DFT results

Task: estimate the DFT-PBEsol result for RbAuSe$_2$ [P4/mbm].
Answer: ΔE$_f$ -0.58 eV/atom

Task: estimate the DFT (r2SCAN) result for RbLiSeO4 [F-43m].
Answer: ΔE$_f$ -1.56 eV/atom

Task: estimate the DFT (r2SCAN) result for NaGa$_4$ [I4/mmm].
Answer: ΔE$_f$ -0.18 eV/atom

Task: estimate the DFT (r2SCAN) result for LaSc$_2$In$_3$ [P4/mmm].
Answer: ΔE$_f$ -0.57 eV/atom

Task: estimate the hybrid DFT (HSE06) result for Ca2Ti2SnSiO10 [C2].
Answer: ΔE$_f$ -2.84 eV/atom

Q: What does DFT-PBEsol give for In$_2$GaBi$_3$ [Cm]?
A: The ΔE$_f$ is 0.04 eV/atom.

Task: estimate the hybrid DFT (HSE06) result for CdAlInGeSbAs$_3$ [P1].
Answer: ΔE$_f$ -0.27 eV/atom

Q: What does SCAN+rVV10 give for TaTiHf$_2$Nb$_2$Si$_4$ [P2/m]?
A: The ΔE$_f$ is -0.77 eV/atom.

Task: estimate the TM result for RhNi$_2$Zn$_3$ [P4/mmm].
Answer: ΔE$_f$ -0.33 eV/atom

Q: What does DFT (r2SCAN) give for ZnCrF$_6$ [R$\bar{3}$]?
A: The ΔE$_f$ is -2.69 eV/atom.

Q: What does r²SCAN+D4 give for CsBa2TlI6 [R3]?
A: The ΔE$_f$ is -1.92 eV/atom.

Task: estimate the DFT (LDA) result for Mo$_3$Cu [Pm$\bar{3}$n] (remark: doubtful: it includes the strain energy of another functional's geometry).
Answer: ΔE$_f$ 0.13 eV/atom

Q: What does DFT (LDA) give for ordered Ca$_2$ZnSb$_{0.5}$As$_{0.5}$Bi [Cm] (remark: doubtful: it includes the strain energy of another functional's geometry)?
A: The ΔE$_f$ is -0.80 eV/atom.

Task: estimate the PET-MAD-S 1.6 (machine-learned potential) result for InAlTe2 [I4/mcm].
Answer: ΔE$_f$ -0.48 eV/atom

Task: estimate the DFT (LDA) result for Mn$_2$Pb$_3$Se$_2$Te$_3$ [R3m] (remark: not the ground state; doubtful: it includes the strain energy of another functional's geometry).
Answer: ΔE$_f$ -0.12 eV/atom

Q: What does hybrid DFT (HSE06) give for Sr2CaAu3Si6 [C2/m]?
A: The ΔE$_f$ is -0.29 eV/atom.

Task: estimate the rVV10 result for H$_6$O$_2$ICl [R3m].
Answer: ΔE$_f$ -0.84 eV/atom

Task: estimate the hybrid DFT (HSE06) result for CdZn$_6$S$_7$ [R3m].
Answer: ΔE$_f$ -0.93 eV/atom

Q: What does MACE-MPA-0 (machine-learned potential) give for HfVP [P$\bar{6}$2m]?
A: The ΔE$_f$ is -1.02 eV/atom.

Task: estimate the PET-MAD-S 1.6 (machine-learned potential) result for Pt$_5$Ag$_3$ [R$\bar{3}$m].
Answer: ΔE$_f$ -0.04 eV/atom

Q: What does MS-B86bl give for BaRhGe$_3$ [I4mm]?
A: The ΔE$_f$ is -0.61 eV/atom.

Task: estimate the RPA@r²SCAN result for W$_2$V$_4$C$_5$Si [P3m1].
Answer: ΔE$_f$ -0.14 eV/atom

Q: What does MS-B86bl give for ordered Ga$_{1.5}$Al$_{0.5}$NP [R3m] (remark: doubtful: it includes the strain energy of another functional's geometry)?
A: The ΔE$_f$ is -0.22 eV/atom.

Task: estimate the PET-OMat-S (machine-learned potential) result for B$_4$P$_2$AsSb [Amm2].
Answer: ΔE$_f$ -0.01 eV/atom